Calculated properties

Ba2AlTe4 (P21/m) by r2SCAN (remark: doubtful) -> electronic DOS in a window of about ±0.4 eV centered on the Fermi energy 0.034 states/eV per atom
C5NbSi4 (P3m1), neutral lithium interstitial (Li_i), 70 atoms/cell by GFN1-xTB (tight binding) -> electronic DOS in a window of about ±0.4 eV centered on the Fermi energy 0.328 states/eV per atom
NTi6 (P-31m) by N12 -> electronic DOS in a window of about ±0.4 eV centered on the Fermi energy 1.084 states/eV per atom
Cu5Pd4 (Immm), neutral vacancy on the palladium sublattice (V_Pd), 27 atoms/cell by HSE06 -> electronic DOS in a window of about ±0.4 eV centered on the Fermi energy 0.268 states/eV per atom
MgNiSi3 (C2/m), iron substitutional on nickel (Fe_Ni), 1 out of 10 by HSE06 -> electronic DOS in a window of about ±0.4 eV centered on the Fermi energy 0.203 states/eV per atom
PtRhSi2Y (P4/nmm), neutral vacancy on the yttrium sublattice (V_Y), 40 atoms/cell by r2SCAN+SOC -> electronic DOS in a window of about ±0.4 eV centered on the Fermi energy 0.317 states/eV per atom
Ru4Sc3V (P4/mmm), magnesium substitutional on scandium (Mg_Sc) (14-fold site), 1 out of 12 by mBEEF -> electronic DOS in a window of about ±0.4 eV centered on the Fermi energy 0.556 states/eV per atom
N2PSbTi4 (P-6m2), neutral vacancy on the antimony sublattice (V_Sb), 32 atoms/cell by HSE06 -> electronic DOS in a window of about ±0.4 eV centered on the Fermi energy 0.401 states/eV per atom
NbSe2 (Cm), antimony substitutional on selenium (Sb_Se) (site 2 of 2), 1 out of 24 by r2SCAN (remark: doubtful: the cells may differ in a second way, such as a distortion that only some of them made, so their differences needn't come from the stated change) -> electronic DOS in a window of about ±0.4 eV centered on the Fermi energy 0.629 states/eV per atom
Mg2NiAu4 (I4/mmm) by SOGGA -> electronic DOS in a window of about ±0.4 eV centered on the Fermi energy 0.304 states/eV per atom
covellite CuS (P63/mmc) by WC -> electronic DOS in a window of about ±0.4 eV centered on the Fermi energy 0.329 states/eV per atom
Al2AuPt (P21/c) by AM05 -> electronic DOS in a window of about ±0.4 eV centered on the Fermi energy 0.236 states/eV per atom